Simulation summary

VZr₂S₃Se₃ (R3, No. 146); r²SCAN+rVV10; calculated bandgap: 0.00 eV
TiNbN2 (P4/mmm), +1.6% biaxial strain in the (001) plane, other dimensions held; mBEEF (remark: doubtful); E_strain: 10.82 meV per atom
ScBiO2 (R-3m); OFR2; electronic DOS in a window of about ±0.2 eV centered on the Fermi energy: 0.121 states/eV per atom
C₂H₆Zn (P2₁/c, No. 14), at p = 4 GPa; r²SCAN+D4; cell volume per atom: 7.5 Å³ per atom
Zn₂PbAs₃ (Cm, No. 8); MVS; calculated bandgap: 0.00 eV
rhombohedral perovskite BiAlO₃; PBEsol; hole conductivity effective mass (directional harmonic mean): 1.583 m₀
CoCu₅ (P2/m, No. 10); MACE-MPA-0 (machine-learned potential); cell volume per atom: 11.8 Å³ per atom
LaAu₆Si₂ (P4/mmm, No. 123); PBEsol; cell length a: 4.316 Å; cell length c: 8.764 Å; density: 14.01 g/cm3; nearest-neighbor distance averaged over all atoms: 2.644 Å
MnCo₂Pd₄Pt (Fmm2, No. 42); PBEsol; magnetization M: 1.19 μ_B/atom
platinum(II) sulfide (Fm-3m, No. 225); HSE06 (remark: doubtful: it includes the strain energy of another functional's geometry); energy relative to the P42/mmc phase: 642.2 meV per atom
TiNi₂Si₃ (R3m, No. 160), constrained to the VNi₂Si₃ lattice; r2SCAN; calculated bandgap: 0.00 eV
In₇Te₁₀ (R32, No. 155), at p = 1.5 GPa; CAM-B3LYP; calculated bandgap: 4.34 eV